First-principles data

(0001) GaSiTe3 surface (P-31m)
functional: r2SCAN+rVV10
valence band maximum below the vacuum level: 5.3 eV

(100) CdBeSi2Sb4 surface (I-4)
functional: DFT (r2SCAN)
valence band maximum below the vacuum level: 4.8 eV

(001) Ruddlesden-Popper SnBa2O4 surface (I4/mmm)
functional: r2SCAN+rVV10
valence band maximum below the vacuum level: 3.9 eV

rooseveltite (BiAsO4), (011) surface plane
functional: DFT (r2SCAN)
valence band maximum below the vacuum level: 7.6 eV

(100) Zn3LaAs3 surface (Pnma)
functional: DFT (r2SCAN)
valence band maximum below the vacuum level: 4.6 eV

(131) CuSiON surface (Cmce)
functional: DFT (r2SCAN)
valence band maximum below the vacuum level: 5.3 eV

ThSiO4 (I41/amd), (100) surface
functional: r2SCAN+rVV10
valence band maximum below the vacuum level: 7.1 eV

Cu2S (P43212), (102) surface
functional: DFT (r2SCAN)
valence band maximum below the vacuum level: 4.6 eV

(11-20) Ga4ZnAs4S surface (R3m)
functional: DFT (r2SCAN)
valence band maximum below the vacuum level: 5.3 eV

LaMoO4 (P21/c), (22-1) surface
functional: DFT (r2SCAN)
valence band maximum below the vacuum level: 4.1 eV

(11-20) ZnHgTeSe surface (R3m)
functional: r2SCAN+rVV10
valence band maximum below the vacuum level: 5.5 eV

(010) Al4CdAs4S surface (Cm)
functional: DFT (r2SCAN)
valence band maximum below the vacuum level: 5.5 eV

(112) CuAu-I In0.5Al0.5As surface
functional: r2SCAN+rVV10
valence band maximum below the vacuum level: 5.4 eV

(001) ZrSe3 surface (P2_1/m)
functional: r2SCAN+rVV10
valence band maximum below the vacuum level: 5.6 eV

(130) PtSrO3 surface (Cmcm)
functional: DFT (r2SCAN)
valence band maximum below the vacuum level: 3.8 eV

(11-20) CuRb3Se2 surface (R-3c)
functional: r2SCAN+rVV10
valence band maximum below the vacuum level: 2.7 eV

(110) perovskite InBiO3 surface (Pna2_1)
functional: DFT (r2SCAN)
valence band maximum below the vacuum level: 5.6 eV

(110) InCd2AgS4 surface (Pmn2_1)
functional: DFT (r2SCAN)
valence band maximum below the vacuum level: 6.0 eV

(11-3) BiNdSr2O6 surface (P2_1/c)
functional: DFT (r2SCAN)
remark: 4f levels left out
valence band maximum below the vacuum level: 5.2 eV

Bi2SnTe4 (R-3m), (0001) surface
functional: r2SCAN+rVV10
valence band maximum below the vacuum level: 5.3 eV

kyawthuite (BiSbO4), (100) surface plane
functional: DFT (r2SCAN)
valence band maximum below the vacuum level: 5.6 eV

(0001) SbSiTe3 surface (R-3)
functional: r2SCAN+D3
valence band maximum below the vacuum level: 4.9 eV

(0001) Ga2S3 surface (R-3m)
functional: r2SCAN+rVV10
valence band maximum below the vacuum level: 6.9 eV

(31-1) ordered Sr0.25Ca0.75O surface (C2/m)
functional: r2SCAN+U
valence band maximum below the vacuum level: 4.0 eV

Ga4SnSb2S (I-42m), (102) surface
functional: r2SCAN+rVV10
valence band maximum below the vacuum level: 4.9 eV

(110) 3C-SiC surface
functional: DFT (r2SCAN)
valence band maximum below the vacuum level: 5.7 eV
experimental value: SiC (cubic, F-43m): ionisation energy = 7 eV (photoemission threshold)

(110) PbIn2Te surface (I-42d)
functional: r2SCAN+rVV10
valence band maximum below the vacuum level: 4.4 eV

K4ZnW3O12 (P-1), (001) surface
functional: DFT (r2SCAN)
valence band maximum below the vacuum level: 5.9 eV

(010) CdAg2SiSe3S surface (Pmn2_1)
functional: DFT (r2SCAN)
valence band maximum below the vacuum level: 5.5 eV

(01-1) ZrBiO4 surface (P-1)
functional: DFT (r2SCAN)
valence band maximum below the vacuum level: 6.1 eV

(010) GaMgAgSe3 surface (Cm)
functional: r2SCAN+rVV10
valence band maximum below the vacuum level: 5.9 eV

(10-10) CeBaN2 surface (P6_3/mmc)
functional: DFT (r2SCAN)
valence band maximum below the vacuum level: 2.0 eV